Calculated properties

With PET-MAD-S 1.6 (machine-learned potential), we obtain for VMoPt4 (Pmmm) a lowest optical phonon at the zone centre (negative if imaginary) of 73.98 cm⁻¹.